Calculated properties

Compound, Case, Functional, Remark, Gibbs energy change under standard-state conditions at 25 °C [kJ mol⁻¹]
"aqueous conversion of [Sb(OH)4]⁻ (seesaw, singlet) to [SbO(OH)2]⁻ (trigonal pyramidal, singlet)", water in the balanced reaction taken as liquid, PBE0-D3(BJ)/SMD//B3LYP-D4 with no outer waters, not checked against measurements, 12.0
"aqueous conversion of [Mn(C2H8N2)(H2O)4]²⁺ (octahedral, sextet, ligand bound by 2 amine N) to [Mn(C2H8N2)(H2O)3]²⁺ (trigonal bipyramidal, sextet, ligand bound by 2 amine N)", "balanced by liquid water; ligand, in any protonation state: ethylenediamine", PBE0-D3(BJ)/SMD//B3LYP-D4 with no outer waters, not checked against measurements, 11.5
"aqueous conversion of [Zn(HO2)2(H2O)3] (trigonal bipyramidal, singlet, ligand bound by 2 O, protonated at O ×2) to [Zn(HO2)(H2O2)(OH)(H2O)2] (trigonal bipyramidal, singlet, ligand bound by 1 O and 1 OH, protonated at O ×2 and coordinated O)", "balanced by liquid water; ligand, in any protonation state: peroxide", r2SCAN-D4/SMD//B3LYP-D4 with no outer waters, not checked against measurements, -3.9
"the aqueous conversion of [B(C4H4O6)(OH)] (trigonal planar, singlet, ligand bound by 2 alcohol O, protonated at carboxyl O ×2) to [B(C4H5O6)(OH)2] (trigonal planar, singlet, ligand bound by 1 alcohol O, protonated at alcohol O and carboxyl O ×2)", "balanced by liquid water; ligand, in any protonation state: L-tartrate", PBE0-D3(BJ)/SMD//B3LYP-D4 with no outer waters, not checked against measurements, 10.4
"aqueous conversion of [Hf(SO4)(H2O)7]²⁺ (square antiprismatic, singlet, ligand bound by 1 sulfuryl O) to [Hf(HSO4)(OH)(H2O)6]²⁺ (square antiprismatic, singlet, ligand bound by 1 sulfuryl O, protonated at sulfuryl O)", "balanced by liquid water; ligand, in any protonation state: sulfate", r2SCAN-D4/SMD//B3LYP-D4 with no outer waters, not checked against measurements, 9.4
"reaction [ZnF(H₂O)₅]⁺ (octahedral, singlet) → [ZnF(H₂O)₄]⁺ (trigonal bipyramidal, singlet) in water", water in the balanced reaction taken as liquid, LC-ωPBE-D3(BJ)/SMD//B3LYP-D4 with no outer waters, not checked against measurements, -1.5
"aqueous conversion of [In(C2H6O7P2)(OH)(H2O)3] (octahedral, singlet, ligand bound by 2 phosphoryl O, protonated at alcohol O and phosphoryl O ×2) to [In(C2H6O7P2)(OH)(H2O)5] (pentagonal bipyramidal, singlet, ligand bound by 1 phosphoryl O, protonated at alcohol O and phosphoryl O ×2)", "balanced by liquid water; ligand, in any protonation state: 1-hydroxyethane-1,1-diphosphonate", ωB97M-V/SMD//B3LYP-D4 with 12 explicit outer waters and a learned potential's vibrations, not checked against measurements; unsure by about 10 kJ/mol, 32.0
"the aqueous conversion of [Cu(C3H5O3)(H2O)4]⁺ (octahedral, doublet, ligand bound by 1 alcohol OH and 1 carboxyl O, protonated at coordinated alcohol O) to [Cu(C3H5O3)(H2O)3]⁺ (square pyramidal, doublet, ligand bound by 1 alcohol OH and 1 carboxyl O, protonated at coordinated alcohol O)", "balanced by liquid water; ligand, in any protonation state: L-lactate", r2SCAN-D4/SMD//B3LYP-D4 with no outer waters, not checked against measurements, 1.2
"aqueous conversion of [CuBr(H2O)4]⁺ (square pyramidal, doublet) to [CuBr(H2O)5]⁺ (octahedral, doublet)", water in the balanced reaction taken as liquid, LC-ωPBE-D3(BJ)/SMD//B3LYP-D4 with no outer waters, not checked against measurements, 10.2
"aqueous conversion of [Cu(C2H8N2)(H2O)3]²⁺ (square pyramidal, doublet, ligand bound by 2 amine N) to [Cu(C2H8N2)(H2O)2]²⁺ (square planar, doublet, ligand bound by 2 amine N)", "balanced by liquid water; ligand, in any protonation state: ethylenediamine", ωB97M-V/SMD//B3LYP-D4 with no outer waters, not checked against measurements, 14.1
"the aqueous conversion of [Zr(C2H5NO2)(OH)2(H2O)4]²⁺ (distorted dodecahedral, singlet, ligand bound by 2 carboxyl O, protonated at amine N) to [Zr(C2H5NO2)(OH)2(H2O)5]²⁺ (dodecahedral, singlet, ligand bound by 1 carboxyl O, protonated at amine N)", "balanced by liquid water; ligand, in any protonation state: glycinate", PBE0-D3(BJ)/SMD//B3LYP-D4 with no outer waters, not checked against measurements, 14.0
"aqueous conversion of [FeF(OH)(H2O)4]⁺ (octahedral, sextet) to [FeF(OH)(H2O)3]⁺ (trigonal bipyramidal, sextet)", water in the balanced reaction taken as liquid, r2SCAN-D4/SMD//B3LYP-D4 with no outer waters, not checked against measurements, 20.4